compound	space group	system	functional	result
Sc3ZnAl3Ge2(10-10)	P-62m, hexagonal	film 11.7 angstroms in thickness	DFT (r2SCAN)	electronic density of states near the Fermi level (within about 0.2 eV) 0.338 states/eV per atom
MgCdZnTe3	Imm2, orthorhombic	-	DFT (r2SCAN)	heat of formation -0.7 eV atom⁻¹
CsCl-type GdCu	-	-	optPBE-vdW	total magnetic moment per atom 3.6 μB/atom
Sc2TeSe(11-20)	P63/mmc, hexagonal	film 5.8 angstroms in thickness	hybrid DFT (HSE06)	calculated band gap 0.0 eV